| compound | symmetry | case | theory | remark | result |
|---|---|---|---|---|---|
| tetragonal Sc₅Ag₄Al | P4/mmm, No. 123 | - | hybrid DFT (HSE06) | - | energy of formation -0.34 eV per atom |
| tetragonal WVO₄ | I4₁md, No. 109 | - | WC | - | density of states within about 0.4 eV of the Fermi level 0.405 states/eV per atom |
| monoclinic strontium tetrasulfide (SrS₄) | C2/c, No. 15 | - | MS-PBEl | doubtful: it includes the strain energy of another functional's geometry | energy of formation -0.53 eV per atom |
| hexagonal CeCuPb | P6₃/mmc, No. 194 | - | DFT (PBEsol) | - | density of states within about 0.2 eV of the Fermi level 2.752 states/eV per atom; spin polarisation near the Fermi level 83.84 %; largest spin moment on one atom 0.774 μB |
| VTe | Cmcm | -1.2% uniaxial strain along [100] | WC | - | net moment 0.00 μB per atom |
| orthorhombic AuPd₃ | Cmmm, No. 65 | at 4.5 GPa | DFT (PBEsol) | - | density of states within about 0.2 eV of the Fermi level 1.457 states/eV per atom; mean Fermi velocity 2.831 10⁵ m/s |
| C36H32O4 | P-1 | at 2 GPa | HSE06+D3(BJ) | - | calculated smallest direct gap 4.151 eV |
| trigonal Cd₂Hg₂SeTe₃ | P3m1, No. 156 | - | MACE-MPA-0 (machine-learned potential) | - | volume 35.5 Å³ per atom |